First-principles data

1. Si(OH)2F2 [P21/c, no. 14]: r2SCAN+rVV10 magnetization M 0.00 Bohr magnetons per atom
2. BaNi2Ge2 [Pnma, no. 62]: GGA-PBEsol average linear CTE at 300 K from full quasi-harmonic PBEsol calculations 12.6 ×10⁻⁶ K⁻¹, magnitude ratio of negative to positive mode contributions to the CTE at 300 K (PBEsol) 0.0 %
3. rock-salt GaN [Fm-3m]: r2SCAN+rVV10 hole effective mass in the heaviest direction 0.62 m_e, separation ΔE between the top valence band and the next lower band at the hole band edge 2.31 eV, minimum energy separation to the next conduction band for states near the CBM 5.00 eV, minimum splitting between the top two valence bands near the VBM 0.95 eV, limited density-of-states mass m_de for electrons 0.54 m_e [lab value: GaN (wurtzite, P63mc): hole mass = 0.8 m_e (approximate)]
4. VWP [Pnma, no. 62]: r2SCAN, from the Fermi surface ⟨ω_p⟩ 3.38 eV
5. V3RhH [Pm-3m, no. 221]: r2SCAN+rVV10 theoretical density 7.72 g/cc, formation energy with respect to competing phases 166 meV per atom, cohesion energy 4.76 eV atom⁻¹, N(E_F) 1.09 per eV per atom
6. LiGa3 [P63/mmc]: r²SCAN magnetization M 0.00 Bohr magnetons per atom
7. BaOs2P2 [I4/mmm, no. 139]: r²SCAN resistivity ρ at 300 K 28.9 μΩ-cm
8. Lu2PtZn [Fm-3m]: r²SCAN electrical resistivity due to phonon scattering at 300 K in the direction of highest conductivity, calculated with r²SCAN 20.92 μΩ-cm, ρ_max/ρ_min over crystal directions in r2SCAN 1, phonon-limited resistivity at 77 K from the Ziman formula (r2SCAN) 4.56 μΩ-cm, phonon-limited temperature coefficient of resistivity α (r2SCAN, 300 K) 0.34 % per K, electron transport lifetime τ_tr at 300 K (Drude model, r2SCAN) 9.8 fs, ħω_p (r²SCAN) 4.89 eV
9. La2HgThO6 [P63/mmc, no. 194], temperature: 300: r²SCAN four-phonon scattering fraction for heat-carrying modes at 300 K from the Boltzmann transport equation with r2SCAN 6 %, phonon mean free path at which the normalized cumulative κ_L reaches 0.5 (BTE with r2SCAN, T = 300 K) 64.7 nm
10. ScCuAsI [P-3m1, no. 164]: r²SCAN magnetization M 0.00 Bohr magnetons per atom
11. LiGeBr3 [R3c, no. 161]: r²SCAN theoretical density 3.62 g/cc, formation energy with respect to competing phases 21 meV per atom, cohesion energy 2.92 eV atom⁻¹
12. Mg6Ga2Sn [P-62m, no. 189]: r²SCAN magnetization M 0.00 Bohr magnetons per atom
13. Na5CuOTe2 [P4mm, no. 99]: r²SCAN total (electronic + ionic) dielectric constant 9.5
14. LaBe2Al [Cmmm, no. 65]: r²SCAN formation energy 0.11 eV atom⁻¹
15. MgIn2SnP4 [I-4]: r2SCAN+rVV10 theoretical density 4.11 g/cc, formation energy with respect to competing phases 5 meV per atom, cohesion energy 3.47 eV atom⁻¹
16. HgPdPt3S5 [C2, no. 5]: r2SCAN+rVV10 formation energy -0.44 eV atom⁻¹